DFT results

crystal & system & functional & remark & result \\
\hline
Si0.5Ge0.5(100)-(2×1), with one H on each dimer atom & F atom (in F5W; bonded to W; one of 5 alike) of the adsorbed product of the step Si-H* + WF6 → Si-WF5* + HF, coverage 0.82 per nm² & HSE06 ΔSCF on r2SCAN+rVV10 geometries & its lab check passed, but had no case like this; one random arrangement of the alloy; the product may have lower forms; less sure, as electrons probably drifted into a level that the hole pulls down & BE(F 1s) relative to E_vac of the surface prior to adsorption (single-line experimental calibration) 689.71 eV \\
electron-impact fragmentation of Co(CF3)(CO)3 gas into the positive ion Co(CO)3⁺ and the negative ion CF3⁻ & - & B2GP-PLYP-D3(BJ)//ωB97X-D3(BJ) & not checked against measurements; a ground state's spin is unsure & thermodynamic threshold (T = 0 K) 8.26 eV \\